Simulation summary

1. Lu2OsAl3 (space group P63/mmc, No. 194), interstitial He atom (He_i): r²SCAN change in the cell's net magnetic moment due to a single helium interstitial 0.60 Bohr magnetons
2. KHf4Nb2N9 (space group C2/m, No. 12), interstitial He atom (He_i): revTPSS change in the cell's net magnetic moment due to a single helium interstitial 0.00 Bohr magnetons
3. KSc6Hf2N9 (space group P-3m1, No. 164), interstitial He atom (He_i): r²SCAN change in the cell's net magnetic moment due to a single helium interstitial 0.00 Bohr magnetons
4. Ni2Al3Si (space group I4/mmm, No. 139), interstitial He atom (He_i): r²SCAN change in the cell's net magnetic moment due to a single helium interstitial 0.00 Bohr magnetons
5. Zr3ZnC (space group Cmcm), interstitial He: r²SCAN change in the cell's net magnetic moment due to a single helium interstitial 0.00 Bohr magnetons
6. K2HfO3 (space group Pnma, No. 62), interstitial He atom (He_i): r²SCAN change in the cell's net magnetic moment due to a single helium interstitial 0.00 Bohr magnetons
7. delta-Pd2Al3, interstitial He atom (He_i): r²SCAN change in the cell's net magnetic moment due to a single helium interstitial 0.00 Bohr magnetons
8. BaPd2Pt6HgSi8 (space group P1), interstitial He: PBEsol change in the cell's net magnetic moment due to a single helium interstitial 0.00 Bohr magnetons